Computed values

crystal & system & method & remark & result \\
\hline
splitting of adsorbed O2 into 2 adsorbed oxygen atoms on the ruthenium (0001) surface carrying 1.9 cyclopentadienyl groups per square nanometer & cell cross-section 1.59 nm^2 & r²SCAN+rVV10//rev-vdW-DF2 & not checked against measurements; an adsorbed state may be short-lived & surface reaction energy ΔE, each adsorbate in its own cell -3.89 eV \\
surface reaction IrCl(CO)3(ads) + Zn(ads) → Ir(CO)3(ads) + ZnCl(ads) on Ir(111) & - & r²SCAN+rVV10//rev-vdW-DF2 & this method puts whole depositions too far uphill & surface reaction energy ΔE, each adsorbate in its own cell -0.34 eV \\
methylated amorphous SiO2 as a model for SiOCH, with 2.8 Si–CH3 nm⁻² and 1.4 OH nm⁻² & reaction O-H* + SiMe(NMe2)3 → O-SiMe(NMe2)2* + HNMe2 (SiMe(NMe2)3 = tris(dimethylamino)(methyl)silane), simulation cell cross-section 1.45 nm² & optB88-vdW//r²SCAN+rVV10 & not checked against measurements; one patch of a glass that a learned potential made; the slab may have a lower form & reaction energy from the separated reactants to the adsorbed products -1.76 eV; net reaction energy with reactants and products at infinite separation -1.28 eV; ΔE_des (gaseous product) 0.48 eV \\
the reaction AlH(CH3)2F* → Al(CH3)2F* + H* on Al-terminated RuAl(100) & - & optB88-vdW//rev-vdW-DF2 & this method puts whole depositions too far uphill & surface reaction energy ΔE, each adsorbate in its own cell 0.27 eV \\
bare TiN(100) & reaction WF6 → WF5* + F*, 1.16 nm² cell & optB88-vdW//r²SCAN+rVV10 & not checked against measurements; the path was followed in a higher electronic state & reaction energy from the separated reactants to the adsorbed products -4.39 eV \\
CH3CC* → CH3C* + C* on Al-terminated γ-TiAl(110) & - & RPBE//rev-vdW-DF2 & not checked against measurements & surface reaction energy ΔE, each adsorbate in its own cell 0.20 eV \\
amorphous SnO2 network & reaction Sn-O + HF → Sn-F + H-O of one molecule with one Sn-O bond, a single typical 2.05 Å bond between the attacked Sn (bound to 6 O) and the leaving O (bound to 3 Sn, angles to the bond 102° and 130°) & PBE0-D3(BJ) on r²SCAN+rVV10 geometries & the same calculation in r2SCAN+rVV10 missed its lab check on reaction energies; a learned potential made the glass; other bonds change too; the search is unsure in glasses with a metal; the molecule falls apart with no barrier; the attacked bond doesn't fully break & energy change on reaction, starting from the free gas and the gas-free glass (negative when favoured) 0.31 eV \\
reaction MoCp(CO)2(NO)* → Mo(cyclo[CCHCHCHCH])(CO)2(NO)* + H* on Mo(110) & - & r²SCAN+rVV10//rev-vdW-DF2 & this method puts whole depositions too far uphill; a ligand is bound by another atom than usual & surface reaction energy ΔE, each adsorbate in its own cell -0.36 eV \\
reaction SiCl2* → SiCl* + Cl* on Ni/Si-terminated NiSi(111) precovered with 3.5 Cl per nm² & cell cross-section 1.16 nm^2 & rev-vdW-DF2 & not checked against measurements & surface reaction energy ΔE, each adsorbate in its own cell -0.57 eV \\
SiH3* → SiH2* + H* on Co/Si-terminated CoSi2(110) & - & r²SCAN+rVV10//rev-vdW-DF2 & not checked against measurements & surface reaction energy ΔE, each adsorbate in its own cell -0.13 eV \\
Ta(NH3)Cl4_ads → Ta(HCl)(NH2)Cl3_ads on TaN(10-11) (ε phase, N surface termination) & - & RPBE//rev-vdW-DF2 & this method puts whole depositions too far uphill & surface reaction energy ΔE, each adsorbate in its own cell 0.89 eV \\
reaction Al(C2H5)(dmap)* → Al(C2H5)* + dmap* on Al-terminated θ-CuAl2(001) & dmap: 1-dimethylamino-2-propoxide & r²SCAN+rVV10//rev-vdW-DF2 & this method puts whole depositions too far uphill & surface reaction energy ΔE, each adsorbate in its own cell -0.01 eV \\
SiH2* → SiH* + H* on Co/Si-terminated CoSi(100) & - & rev-vdW-DF2 & not checked against measurements & surface reaction energy ΔE, each adsorbate in its own cell 0.24 eV \\
Si(111) with every top Si atom bearing a single F & etch step (*Si)3SiF + CF3(g) → (*Si)2SiF(CF3) + *Si• (CF3• breaking the Si-Si back bond), 1.15 nm^2 surface supercell & rev-vdW-DF2//r²SCAN+rVV10 & not checked against measurements; its electronic state is in doubt & reaction energy relative to the separated reactants -0.14 eV \\
hydroxylated monoclinic HfO2(001), with 7.6 bridging OH per nm² & reaction O-H* + O-HfCl3* → (O)2HfCl2* + HCl (later ligand exchange; following O-H* + HfCl4 → O-HfCl3* + HCl; the grafted Hf is bonded to two O and one OH of the surface; one surface proton has also moved), 1.06 nm² cell & HSE06-D3(BJ)//r²SCAN+rVV10 & not checked against measurements & best-site reaction energy, products separated 1.61 eV \\
SiH3SiH2SiH2* → SiH3SiH2* + SiH2* on Si-terminated Mo5Si3(110) & - & r²SCAN+rVV10//rev-vdW-DF2 & not checked against measurements; a bond is so stretched that an adsorbate may be little more than its pieces & surface reaction energy ΔE, each adsorbate in its own cell -0.34 eV \\
the reaction CH3CHCH* → CH2CHCH* + H* on Si-terminated PtSi(011) (axes b < a < c) & - & optB88-vdW//rev-vdW-DF2 & not checked against measurements & surface reaction energy ΔE, each adsorbate in its own cell -0.62 eV \\
Hf(NH2)I2* → Hf(NH2)I* + I* on Hf/N-terminated HfN(100) & - & rev-vdW-DF2 & this method puts whole depositions too far uphill; the program warned about an electronic state & surface reaction energy ΔE, each adsorbate in its own cell -0.04 eV \\
bare W(110) & reaction AlMe3 → C3H8Al* + H* (by C-H scission; AlMe3 = trimethylaluminium), 1.13 nm² cell & optB88-vdW//r²SCAN+rVV10 & not checked against measurements & reaction energy from the separated reactants to the adsorbed products -2.13 eV \\
the reaction SiH2Cl* → SiHCl* + H* on Si-terminated IrSi(011) (axes b < a < c) & - & r²SCAN+rVV10//rev-vdW-DF2 & not checked against measurements & surface reaction energy ΔE, each adsorbate in its own cell -0.36 eV \\
a-Al2O3 with an OH site density of 7.2 sites/nm² & reaction O-H* + BuCCH → O-(BuCCH·H)* (BuCCH = 1-hexyne), simulation cell cross-section 1.11 nm² & optB88-vdW//r²SCAN+rVV10 & not checked against measurements; includes a surface proton's move; one patch of a glass that a learned potential made; other bonds change too; the slab has a lower form & reaction energy from the separated reactants to the adsorbed products -0.85 eV \\
surface step CHC(ads) → C2(ads) + H(ads) on CsCl-structured RuSi(110) with mixed Ru/Si termination & - & rev-vdW-DF2 & not checked against measurements & surface reaction energy ΔE, each adsorbate in its own cell 0.86 eV \\
CHCOH* dissociation to CCOH* + H* at the (111) surface of copper & - & optB88-vdW//rev-vdW-DF2 & not checked against measurements & surface reaction energy ΔE, each adsorbate in its own cell 0.84 eV \\
amorphous TiO2 with 4.1 OH per nm² & reaction O-H* + SiMe3(NMe2) → O-SiMe3* + HNMe2 (SiMe3(NMe2) = (dimethylamino)trimethylsilane), 1.46 nm² cell & optB88-vdW//r²SCAN+rVV10 & not checked against measurements; one patch of a glass that a learned potential made & reaction energy from the separated reactants to the adsorbed products -1.77 eV; net reaction energy with reactants and products at infinite separation -1.32 eV; ΔE_des (gaseous product) 0.45 eV \\
surface reaction C2(ad) → 2 C(ad) on the TaSi2(10-12) slab terminated by Si atoms & - & optB88-vdW//rev-vdW-DF2 & not checked against measurements; the surface itself rearranges & surface reaction energy ΔE, each adsorbate in its own cell 0.36 eV \\
decomposition of CH2CHC* into CHCHC* and H* over Si/Ti-terminated TiSi2(131) in the C54 phase (lattice constants ordered a < b < c) & - & RPBE//rev-vdW-DF2 & not checked against measurements & surface reaction energy ΔE, each adsorbate in its own cell 0.41 eV \\
Al/Co-terminated CoAl(110): Al(Me-amd)Cl2* -> AlCl2* + Me-amd* & Me-amd: N,N'-dimethylacetamidinate & r²SCAN+rVV10//rev-vdW-DF2 & this method puts whole depositions too far uphill; the slab's lower magnetic state isn't used & surface reaction energy ΔE, each adsorbate in its own cell 0.05 eV \\
the reaction Al(CH3)3Cl* + Ir(CO)3* → Ir(CH3)(CO)3* + Al(CH3)2Cl* on Al/Ir-terminated IrAl(110) & - & r²SCAN+rVV10//rev-vdW-DF2 & this method puts whole depositions too far uphill & surface reaction energy ΔE, each adsorbate in its own cell -0.93 eV \\
cyclo[CCCHCHCHCH](ads) + O(ads) → cyclo[CCCCHCHCH](ads) + OH(ads) on Rh(211) & - & rev-vdW-DF2 & not checked against measurements & surface reaction energy ΔE, each adsorbate in its own cell 0.19 eV \\
F-covered Nb(110) (3.3 F atoms per nm² on the terrace) & etch step *NbOF2 + *F → NbOF3(g) (the Nb is an adatom, and takes F from the terrace), 1.23 nm^2 surface supercell & rev-vdW-DF2//r²SCAN+rVV10 & not checked against measurements; its electronic state is in doubt & reaction energy including product desorption 3.22 eV; energy change of the surface reaction up to the adsorbed products, without desorption 0.32 eV; energy to desorb the gaseous product 2.89 eV; reaction energy, final state the adsorbed product in its most stable form found 0.16 eV \\
a-InGaZnO4 with an OH site density of 6.9 sites/nm² & reaction O-H* + Ru(tmm)(CO)3 → O-Ru(CO)3(tmm·H)* (Ru(tmm)(CO)3 = tricarbonyl(trimethylenemethane)ruthenium) at a full inhibitor layer of butanethiol (bound by BuSH + OH* → C4H9S* + H2O; 5.2 per nm²), less one molecule per cell,, simulation cell cross-section 1.16 nm² & rev-vdW-DF2//r²SCAN+rVV10 & not checked against measurements; one patch of a glass that a learned potential made; the slab has a lower form & reaction energy from the separated reactants to the adsorbed products 2.16 eV \\